DFT results

- Cs2PdHgCl6 (I4/mmm), (100) surface, 11.1 Å film: HSE03 VBM depth below vacuum 6.9 eV
- HfPt4S2Se8 (#8), sheet, 2 ML: r2SCAN+D3(BJ) (remark: doubtful) VBM depth below vacuum 5.4 eV
- RhGaSe3 (#11), sheet, layer count 1: HSE06+D3 VBM depth below vacuum 6.1 eV
- chalcopyrite InGaSb2, (110) facet, film 11.2 angstroms in thickness: r²SCAN VBM depth below vacuum 4.7 eV
- MgCd4Se2Te3 (R3m), (11-20) surface, 6.7 Å film: LDA VBM depth below vacuum 5.5 eV
- Rb2LiIrH6 (#164), (11-20) facet, film 8.9 angstroms in thickness: LDA VBM depth below vacuum 4.2 eV
- CsCNSe (#62), (010) facet, film 15.9 angstroms in thickness: GGA-PBEsol VBM depth below vacuum 5.1 eV
- Na2ZrTeO6 (R-3), (11-20) surface, 11.1 Å film: GGA-PBEsol VBM depth below vacuum 6.6 eV
- SrGeN2 (#14), (001) facet, film 7.9 angstroms in thickness: r2SCAN+SOC VBM depth below vacuum 3.3 eV
- orthorhombic calcium zirconate, (001) facet, film 8.3 angstroms in thickness: HSE VBM depth below vacuum 6.8 eV
- potassium hydrogen selenite (#2), (001) facet, film 11.7 angstroms in thickness: HSE VBM depth below vacuum 6.3 eV
- CsNaCd2Sb2 (P-3m1), (11-20) surface, 4.8 Å film: r2SCAN+D3(BJ)-ATM VBM depth below vacuum 3.7 eV